Crystal  Space group  Case  Theory  Remark  Substitution energy E_sub [eV]
Ge2Si  C2/m  substitutional Ga impurity at the Ge site (next to 3 Ge and 1 Si), +0.5% biaxial strain in the (001) plane (cubic {311}), 1 in 24 substituted  PW91  doubtful: it includes the strain energy of another functional's geometry  0.13
Cd4Se3S  P-43m  Cl substituting for S, 1 in 4  PET-OMat-S (machine-learned potential)  -  -0.36
Ga3AlO6  Cm  substitutional Si impurity at the Ga site (site 3 of 3), sublattice concentration 1/9  PET-OMat-S (machine-learned potential)  -  -1.34
Co2B  I4/mcm  C substituting for B, 1 in 8  DFT (PBE)  -  1.94
NbMoS4  Cm  substitutional Bi impurity at the S site (site 1 of 4), sublattice concentration 1/24  DFT-LDA  doubtful: it includes the strain energy of another functional's geometry  1.83
Ga2Al4As2PSb3  Pm  substitutional Sn impurity at the Ga site (next to 1 As, 1 P and 2 Sb), sublattice concentration 1/4  MACE-MPA-0 (machine-learned potential)  -  0.68
InGaSeTe  R3m  substitutional Sb impurity at the Te site, sublattice concentration 1/7  PBE+D3  doubtful: it includes the strain energy of another functional's geometry  1.02
Ge7Si5  R3  substitutional As impurity at the Si site (site 1 of 5), sublattice concentration 1/10  DFT (PBEsol)  -  0.44
TaWSe2Te2  P3m1  Br substituting for Se (next to 3 Ta), under +2% of biaxial strain in the (0001) plane, 1 in 8  MACE-MPA-0 (machine-learned potential)  doubtful: it includes the strain energy of another functional's geometry  0.12
Fe2CoNi2  I4/mmm  substitutional Ga impurity at the Ni site, sublattice concentration 1/10  DFT (PBEsol)  -  -0.92
Y3AlN4  R-3m  substitutional O impurity at the N site (next to 6 Y), sublattice concentration 1/16  DFT (PBE)  doubtful: it includes the strain energy of another functional's geometry  -2.82
CuInS2  P63/mmc  Cd substituting for Cu, 1 in 8  r2SCAN+rVV10  doubtful: it includes the strain energy of another functional's geometry  0.72